Task: estimate the PW6B95-D3(BJ)//ωB97X-D3(BJ) result for the product complex of the gas-phase ligand exchange Ni(Me-amd)2 + SiH2Cl2 → Ni(Me-amd)Cl + SiH2ClN(C(CH3)(NCH3))(CH3) (singlet; Me-amd: N,N'-dimethylacetamidinate) (remark: not checked against measurements; spin-contaminated).
Answer: ΔH_298 with respect to the isolated reactants -96.3 kJ/mol

Task: estimate the rev-vdW-DF2 result for an ordered monolayer of the sulfonic acid C12H26O3S (R-SO3H → RSO3* + ½ H2, R = dodecyl) on bare Ag(111) (4.63 molecules per nm², 1 per cell) (remark: this kind of calculation missed its lab check; such changes were mostly too negative).
Answer: work function difference (coated minus uncoated) -1.12 eV

Task: estimate the LAK on r2SCAN geometries result for an O atom (bonded to 2 In and 2 Zn; 3.38 Å from the defect) at an O vacancy (charge 0; the missing O was bonded to 1 In, 1 Ga and 2 Zn; nearest metals Ga at 1.6 Å, Zn at 1.7 Å, In at 2.1 Å, Zn at 2.6 Å and Ga at 3.3 Å) in amorphous indium gallium zinc oxide with an atomic ratio of In:Ga:Zn = 1:1:4 (remark: such values missed their lab check; a learned potential made the glass).
Answer: nuclear quadrupole coupling constant C_Q of ¹⁷O 2.56 MHz

Task: estimate the PBEsol on HSE06 geometries result for the P_Ge-Al_Ge complex in hexagonal GeO2 (charge +1, spin 1/2, about C1 symmetry, nucleus: Ge with 4 O at 1.73 to 1.75 Å, 3.99 Å from the atom with the most spin) (remark: HSE06, which gave the structure, may spread the hole too far).
Answer: ⁷³Ge NQCC (eQV_zz/h) 11.7 MHz and spin density integrated over the atom's Voronoi cell -0.001 electrons

Task: estimate the hybrid DFT (HSE06) result for substitutional vanadium on the Si site paired with substitutional P on the C site in 4H-SiC (P63mc, hexagonal) (4H, charge 0, spin 1, on quasi-cubic C and Si sites, C3v symmetry).
Answer: net unpaired spin on all carbon atoms combined 0.08 electrons, net unpaired spin on all phosphorus atoms combined 0.02 electrons, net unpaired spin on all silicon atoms combined 0.13 electrons and net unpaired spin on all vanadium atoms combined 1.77 electrons

Task: estimate the rev-vdW-DF2 on r2SCAN+rVV10 geometries result for the reaction Zn-O + HF → Zn-F + H-O of one molecule with one Zn-O bond in Zn2SiO4 with an amorphous structure (site: one bond selected for low TS energy, length: 2.01 Å, attacked Zn neighbours: 4 O, leaving O neighbours: 1 Si + 3 Zn, angles to the bond at O: 106°, 112°, 113°) (remark: the same calculation in r2SCAN+rVV10 missed its lab check on reaction energies; a learned potential made the glass; other bonds change too; the search is unsure in glasses with a metal; the molecule falls apart with no barrier; includes a lasting rearrangement of the glass).
Answer: energy change on reaction, starting from the free gas and the gas-free glass (negative when favoured) -0.67 eV

Task: estimate the hybrid DFT (HSE06) result for vacant O site near the junction of SiO2 with the (110) surface of Si (5.0 Å into the amorphous SiO2 from interface 1, total charge 0, reaction: Si-Si + a free H atom → Si• + H-Si, or a bridge of H) (remark: one path at one site in one model; not checked against measurements).
Answer: energy barrier from the initial state to the transition state 1.13 eV, reverse barrier 2.60 eV and reaction energy -1.47 eV

Task: estimate the r2SCAN+rVV10 on rescaled rev-vdW-DF2 geometries result for inward diffusion of N at the Si-terminated PtSi(011) surface (axes b < a < c, 1.3 N atoms/nm², from its most stable site up to 2.37 Å deep to that 2.37 to 4.73 Å deep) (remark: not checked against measurements; a whole plane shifted sideways, so it may depend on the slab's size).
Answer: overall activation barrier E_a (not ZPE-corrected) 1.46 eV

Q: What does DFT (r2SCAN) give for an O atom (bonded to 2 Ga and 1 Zn; 3.53 Å from the defect) at interstitial H (charge +1; as a hydroxyl; nearest metals Ga at 2.4 Å, Zn at 2.6 Å, Zn at 2.6 Å, Ga at 2.6 Å and Zn at 2.7 Å) in amorphous Ga-Zn oxide (Ga:Zn = 1:1) (remark: not checked against measurements; a learned potential made the glass; without the cell's charged background, about 0.2 eV higher per unit of positive charge; with the core hole its sign may differ)?
A: The initial-state O 1s core-level shift (CLS) from the mean O binding energy in the defect-free film is -0.12 eV and the O 1s binding energy shift in the initial-state approximation, relative to the same atom without the defect is 0.06 eV.

Task: estimate the DFT (r2SCAN) result for diffusion of the Si self-interstitial along the coincidence interface of tetragonal MoSi2(110) with β-Si3N4(0001) (3:1 lattice match, 29.9° rotation, strains of 3.1% and 2.8% in Si3N4) (remark: this method missed its lab check; an idealized interface).
Answer: energy change on moving the defect from bulk MoSi2 to the boundary (negative if energetically favourable) -5.55 eV

Q: What does DFT (r2SCAN) give for the O-site F dopant in amorphous InGaZnO (In/Ga/Zn = 1/1/2) (at a host O position coordinated by In (2.04 Å), Zn (2.07 Å), Zn (2.10 Å), In (2.17 Å) before substitution, with the Fermi level at the conduction band bottom and ½F2, ½O2 as references) (remark: a learned potential made the glass; not checked against measurements; one site in one model)?
A: The defect formation energy, q = +1 is -1.39 eV.

Q: What does RPBE ΔSCF on r2SCAN+rVV10 geometries give for a C atom (bonded to H and 2 C, and to Ta of the surface; C-C 1.39 to 1.52 Å, C-surface Ta 2.47 Å) of intact adsorbed Ru(EtCp)2 on adsorbate-free cubic-phase TaN(100) with structural distortion (surface coverage 0.65 nm⁻²) (remark: its lab check passed, but had no case like this; the thin slab distorts; the surface is metastable, as it has a lower form; a lower magnetic state wasn't used; partly dissociated, with a bond stretched by over 18%; the slab is probably too thin, so it may be 0.4 eV off; a bond of the surface opens)?
A: The C 1s BE (vs. E_F, one-point calibration to experiment) is 283.98 eV.